formula  space group  functional  net magnetization [μ_B/atom]
AgCl$_5$FeRb  C2/c, monoclinic  r2SCAN+U+rVV10  0.0
F$_6$Tl$_2$U  Immm, orthorhombic  r2SCAN+U  0.2
MnZrF$_6$·5H$_2$O  C2, monoclinic  r2SCAN+U+rVV10  0.0
F$_2$HgMn  R$\bar{3}$m, rhombohedral  r2SCAN+U+rVV10  1.2
CuF$_8$H$_2$Sn  P$\bar{1}$, triclinic  r2SCAN+rVV10  0.1
Al$_5$CoCr  P4/mmm, tetragonal  r2SCAN  0.5
C$_2$GaSnV$_4$  P$\bar{6}$m2, hexagonal  r2SCAN  0.0
C$_{13}$H$_9$Fe$_2$NO$_6$S  P$\bar{1}$, triclinic  r2SCAN+rVV10  0.0